Simulation summary

Crystal & System & Theory & Remark & ω_harm [cm⁻¹] \\
\hline
Q³ α-cristobalite SiO2(101) surface (4.9 SiOH nm⁻²) & band of the C-C stretch of CH bonded to two C and Ir (mixed with the scissor of CH2 bonded to two C; bend of CH bonded to two C and Ir; one mode per cell) at the reacting site after the step O-H* + Ir(MeCp)(chd) → O-Ir(chd)* + MeCpH (chd = 1,3-cyclohexadiene), 1.6 nm² cell & rev-vdW-DF2 & such values missed their lab check in r2SCAN+rVV10; the product may have lower forms & 1419 \\